{"formula": "cubic ThPt3", "sg": "Pm-3m", "xc": "DFT (PBEsol)", "lowest zone-centre optic mode frequency (negative when imaginary) [cm-1]": 96.92}
{"formula": "trigonal WMoS2Se2", "sg": "P3m1", "case": "biaxially strained by -1.2% in the (0001) plane", "xc": "PBE+D3(BJ)", "strain energy [meV per atom]": 4.402, "⟨σ_∥⟩ (tension positive) [GPa]": -3.234}
{"formula": "monoclinic Ba6Y2Co4O15", "sg": "C2", "xc": "r2SCAN meta-GGA", "maximum spin magnetic moment on a single atom [Bohr magnetons]": 2.920}
{"formula": "trigonal SbBN2", "sg": "P3m1", "xc": "rev-vdW-DF2", "calculated bandgap [eV]": 0.0}
{"formula": "cubic Sc6Co6NiAl16", "sg": "Fm-3m", "xc": "DFT (PBE)", "volume per atom [Å³/atom]": 15}
{"formula": "monoclinic HfTi2N3", "sg": "C2/m", "xc": "PET-OMat-S (machine-learned potential)", "bulk modulus B_0 [GPa]": 255}
{"formula": "defect chalcopyrite CdIn2Te4", "case": "+1.6% [001] uniaxial strain, lateral dimensions fixed", "xc": "DFT (PBEsol)", "lowest zone-centre optic mode frequency (negative when imaginary) [cm-1]": 45.25}
{"formula": "trigonal Sr3O2Se", "sg": "P-3m1", "xc": "mBJ", "direction-averaged hole mass m_h (harmonic mean) [m_e]": 0.782}
{"formula": "orthorhombic Ba3Ti2SnO9", "sg": "Pmm2", "case": "ε_[010] = +1.5%, uniaxial", "xc": "rigid-ion Morse (force field)", "remark": "doubtful", "strain energy [meV per atom]": 1.477, "stress along the uniaxial loading direction (positive for tension) [GPa]": 2.323}
{"formula": "CuAu-ordered InGaP2", "sg": "P-4m2", "xc": "DFT (PBEsol)", "volume per atom [Å³/atom]": 23}
{"formula": "Na2TiMoO6", "sg": "R3", "xc": "HSE06 hybrid DFT", "calculated direct gap E_g,dir [eV]": 3.262}
{"formula": "orthorhombic SnSi3O8", "sg": "Immm", "xc": "r2SCAN meta-GGA", "volume per atom [Å³/atom]": 9}
{"formula": "ilmenite-type ZnSiO3", "sg": "R-3", "xc": "DFT (PBE)", "enthalpy of formation [eV atom⁻¹]": -2.1, "experiment": "ZnSiO3 (phase not stated): formation enthalpy = -294.6 kcal/mol (298 K)"}
{"formula": "orthorhombic ReWMo2O12", "sg": "Imm2", "xc": "r2SCAN meta-GGA", "remark": "doubtful: it includes the strain energy of another functional's geometry", "enthalpy of formation [eV atom⁻¹]": -2.0}
{"formula": "Hf2CSn MAX phase", "xc": "SCAN", "volume per atom [Å³/atom]": 17}
{"formula": "GeSe", "case": "freestanding sheet, +2.4% uniaxial strain along the shortest lattice vector", "xc": "PET-OMAD-S (machine-learned potential)", "lowest zone-centre optic mode frequency (negative when imaginary) [cm-1]": 70.19}
{"formula": "Bi2Se2Te", "case": "freestanding sheet, +2% equibiaxial in-plane strain", "xc": "r2SCAN meta-GGA", "calculated direct gap E_g,dir [eV]": 1.550}
{"formula": "hexagonal Fe3N", "sg": "P6_322", "case": "biaxially strained by +1% in the (11-20) plane", "xc": "DFT (PBEsol)", "a [Å]": 4.602, "lattice constant c [Å]": 4.306, "ρ [g/cm^3]": 7.708, "mean distance to the closest neighbouring atom [Å]": 1.877, "minimum first-shell coordination distance d_min of Fe [Å]": 1.874, "longest Fe–neighbour distance in the first coordination sphere [Å]": 1.887, "experiment": "unstrained Fe3N (P6322): density = 7.353 g/cm³ (X-ray density); unstrained Fe3N (ε, P6322): a = 4.677, c = 4.371 Å"}
{"formula": "cubic LiCdAuSn", "sg": "F-43m", "case": "in the unit cell of LiInAuSn", "xc": "DFT-LDA", "DOS within ~0.2 eV of E_F [states/eV per atom]": 0.271}
{"formula": "trigonal GeSi3O8", "sg": "P3m1", "xc": "HSE06 hybrid DFT", "calculated direct gap E_g,dir [eV]": 6.591}
{"formula": "rhombohedral LaTaO2S2", "sg": "R-3m", "xc": "DFT (PBEsol)", "volume per atom [Å³/atom]": 17}
{"formula": "MnFe2CoNi8", "sg": "Pmm2", "case": "-1.2% uniaxial strain along [010]", "xc": "DFT (PBE)", "DOS within ~0.4 eV of E_F [states/eV per atom]": 0.847, "spin polarization P close to the Fermi level [%]": -38.35, "maximum spin magnetic moment on a single atom [Bohr magnetons]": 3.281, "strain energy [meV per atom]": 0.921, "stress along the uniaxial loading direction (positive for tension) [GPa]": -2.056}
{"formula": "monoclinic PdNi3Ge4", "sg": "Pm", "xc": "DFT (PBE)", "remark": "doubtful: it includes the strain energy of another functional's geometry", "enthalpy of formation [eV atom⁻¹]": -0.3}
{"formula": "cubic RbPbI3", "xc": "GW (G0W0@PBE)", "calculated bandgap [eV]": 2.1}